r2SCAN meta-GGA gives yttrium rhodium silicide (YRh2Si) (P6_3/mmc, #194) an atomic volume of 16.5 Å³ per atom.

r2SCAN+rVV10 gives intermetallic CaHgSn (P6_3mc, #186) an atomic volume of 25.8 Å³ per atom.

r2SCAN+rVV10 gives CaMgF4 (Cmc21) an atomic volume of 12.1 Å³ per atom.

r2SCAN+rVV10 predicts that HfSBr (R3m, #160) has an atomic volume of 23.2 Å³ per atom.

r2SCAN+U gives InCrB2O6 (R-3, #148) an atomic volume of 9.6 Å³ per atom.

r2SCAN+rVV10 predicts that cesium palladium antimonide (CsPd2Sb) (Pmmn, #59) has an atomic volume of 28.8 Å³ per atom.

r2SCAN meta-GGA predicts that titanium molybdenum silicide (Ti3Mo2Si3) (Amm2, #38) (no spin) has an atomic volume of 14.7 Å³ per atom.

r2SCAN meta-GGA predicts that terbium nickel antimonide (TbNiSb2) (P4/nmm, #129) has an atomic volume of 22.2 Å³ per atom.